Simulation summary

bulkward diffusion of F at C54-phase TiSi2(131) (Si/Ti termination), axes a < b < c, the most weakly bound atom of an adsorbed layer of 5.4 F atoms/nm² (4 per cell), with the others left on the surface, from its most stable site up to 2.15 Å deep to that 2.15 to 4.3 Å deep | BEEF-vdW on rescaled rev-vdW-DF2 geometries (remark: not checked against measurements; the saddle leads to a state with a displaced host atom; not the effective barrier, as the route passes a lower minimum that would trap the atom) | saddle-point energy relative to the initial site, ZPE not included 1.92 eV
outward H migration at the Ni-terminated (100) surface of Ni2Si in its δ phase, axes b < a < c, the most weakly bound atom of an adsorbed layer of 9.6 H atoms/nm² (5 per cell), with the others left on the surface, from its most stable site 2.15 to 4.3 Å deep to that up to 2.15 Å deep | RPBE on rescaled rev-vdW-DF2 geometries (remark: not checked against measurements; not the effective barrier, as the route passes a lower minimum that would trap the atom) | saddle-point energy relative to the initial site, ZPE not included 0.37 eV
O out-diffusion at the Al-terminated θ-CuAl2(001) surface, the most weakly bound atom of an adsorbed layer of 5.5 O atoms/nm² (4 per cell), with the others left on the surface, from its most stable site 2.15 to 5 Å deep to that up to 2.15 Å deep | BEEF-vdW on rescaled rev-vdW-DF2 geometries (remark: not checked against measurements; not the effective barrier, as the route passes a lower minimum that would trap the atom) | saddle-point energy relative to the initial site, ZPE not included 1.29 eV
F diffusion into the Si-terminated NiSi2(111) surface, the most weakly bound atom of an adsorbed layer of 9.8 F atoms/nm² (5 per cell), with the others left on the surface, from its most stable site up to 2.58 Å deep to that 2.58 to 5.16 Å deep | BEEF-vdW on rescaled rev-vdW-DF2 geometries (remark: not checked against measurements; a whole plane shifted sideways, so it may depend on the slab's size; not the effective barrier, as the route passes a lower minimum that would trap the atom) | saddle-point energy relative to the initial site, ZPE not included 1.81 eV
F diffusion into the Co/Si-terminated CoSi2(110) surface, 1.2 F atoms/nm², from its most stable site up to 2.15 Å deep to that 2.15 to 4.3 Å deep | rev-vdW-DF2 (remark: not checked against measurements; not the effective barrier, as the route passes a lower minimum that would trap the atom) | saddle-point energy relative to the initial site, ZPE not included 0.24 eV
P diffusion into the Si-terminated TaSi2(10-12) surface, 1.0 P atoms/nm², from its most stable site up to 2.15 Å deep to that 2.15 to 4.3 Å deep | rev-vdW-DF2 (remark: not checked against measurements; a host atom moved far off its site; metastable, as a structure with a displaced host atom lies over 1 eV lower; a lower route may have been missed; the saddle leads to a state with a displaced host atom; not the effective barrier, as the route passes a lower minimum that would trap the atom) | saddle-point energy relative to the initial site, ZPE not included 1.29 eV
N migration toward the surface in the Si-terminated hexagonal MoSi2(10-11) slab, the most weakly bound atom of an adsorbed layer of 5.6 N atoms/nm² (4 per cell), with the others left on the surface, from its most stable site up to 2.15 Å deep to that on the surface | r2SCAN+rVV10 on rescaled rev-vdW-DF2 geometries (remark: not checked against measurements; the layer reconstructs the surface, and other reconstructions may be lower; metastable, as a structure with another adatom moved lies lower; a whole plane shifted sideways, so it may depend on the slab's size; a lower route may have been missed; the saddle leads to a state with another adatom moved; not the effective barrier, as the route passes a lower minimum that would trap the atom) | saddle-point energy relative to the initial site, ZPE not included 0.69 eV
inward diffusion of B on ferromagnetic Ni (100), 1.8 B atoms/nm², from its most stable site up to 2.15 Å deep to that 2.15 to 4.3 Å deep | rev-vdW-DF2 (remark: not checked against measurements; a host atom moved far off its site; a whole plane shifted sideways, so it may depend on the slab's size; the saddle leads to a state with a displaced host atom; not the effective barrier, as the route passes a lower minimum that would trap the atom) | saddle-point energy relative to the initial site, ZPE not included 1.40 eV
inward diffusion of B at the N-terminated ε-TaN(10-11) surface, 1.2 B atoms/nm², from its most stable site on the surface to that up to 2.15 Å deep | rev-vdW-DF2 (remark: not checked against measurements; a lower route may have been missed; the saddle leads to a state with a displaced host atom; not the effective barrier, as the route passes a lower minimum that would trap the atom) | saddle-point energy relative to the initial site, ZPE not included 2.57 eV
upward diffusion of subsurface nitrogen at the Ni/Si-terminated (010) facet of NiSi, axes b < a < c, the most weakly bound atom of an adsorbed layer of 10.4 N atoms/nm² (6 per cell), with the others left on the surface, from its most stable site 2.15 to 4.3 Å deep to that up to 2.15 Å deep | r2SCAN+rVV10 on rescaled rev-vdW-DF2 geometries (remark: not checked against measurements; a whole plane shifted sideways, so it may depend on the slab's size; not the effective barrier, as the route passes a lower minimum that would trap the atom) | saddle-point energy relative to the initial site, ZPE not included 1.01 eV
B diffusion into the Al/Co-terminated CoAl(110) surface, 1.5 B atoms/nm², from its most stable site up to 2.15 Å deep to that 2.15 to 4.3 Å deep | RPBE on rescaled rev-vdW-DF2 geometries (remark: not checked against measurements; run without spin, though it may be magnetic; a host atom moved far off its site; not the effective barrier, as the route passes a lower minimum that would trap the atom) | saddle-point energy relative to the initial site, ZPE not included 2.31 eV
inward diffusion of O at the Si-terminated NbSi2(10-12) surface, the most weakly bound atom of an adsorbed layer of 9.8 O atoms/nm² (10 per cell), with the others left on the surface, from its most stable site up to 2.15 Å deep to that 2.15 to 4.3 Å deep | BEEF-vdW on rescaled rev-vdW-DF2 geometries (remark: not checked against measurements; the layer reconstructs the surface, and other reconstructions may be lower; metastable, as a structure with another adatom moved lies lower; not the effective barrier, as the route passes a lower minimum that would trap the atom) | saddle-point energy relative to the initial site, ZPE not included 3.33 eV
fluorine diffusion from below toward the Mo(100) surface, the most weakly bound atom of an adsorbed layer of 10.1 F atoms/nm² (8 per cell), with the others left on the surface, from its most stable site 2.15 to 4.3 Å deep to that up to 2.15 Å deep | rev-vdW-DF2 (remark: not checked against measurements; not the effective barrier, as the route passes a lower minimum that would trap the atom) | saddle-point energy relative to the initial site, ZPE not included 0.07 eV
silicon diffusion from below toward the Rh(111) surface, 1.8 Si atoms/nm², from its most stable site 2.15 to 4.3 Å deep to that on the surface | r2SCAN+rVV10 on rescaled rev-vdW-DF2 geometries (remark: not checked against measurements; the slab may have a lower magnetic state; metastable, as a structure with a displaced host atom lies lower; the saddle leads to a state with a displaced host atom; not the effective barrier, as the route passes a lower minimum that would trap the atom) | saddle-point energy relative to the initial site, ZPE not included 0.29 eV
P penetration into stepped Ir(211), 1.4 P atoms/nm², from its most stable site up to 2.15 Å deep to that 2.15 to 4.3 Å deep | BEEF-vdW on rescaled rev-vdW-DF2 geometries (remark: not checked against measurements; a host atom moved far off its site; metastable, as a structure with a displaced host atom lies lower; the saddle leads to a state with a displaced host atom; not the effective barrier, as the route passes a lower minimum that would trap the atom) | saddle-point energy relative to the initial site, ZPE not included 2.64 eV
N diffusion into the Al-terminated Al3Ti(110) surface, the most weakly bound atom of an adsorbed layer of 10.0 N atoms/nm² (7 per cell), with the others left on the surface, from its most stable site up to 2.15 Å deep to that 2.15 to 5 Å deep | BEEF-vdW on rescaled rev-vdW-DF2 geometries (remark: not checked against measurements; the layer reconstructs the surface, and other reconstructions may be lower; a whole plane shifted sideways, so it may depend on the slab's size; metastable, as a structure with a displaced host atom lies lower; the saddle leads to a state with a displaced host atom; not the effective barrier, as the route passes a lower minimum that would trap the atom) | saddle-point energy relative to the initial site, ZPE not included 1.57 eV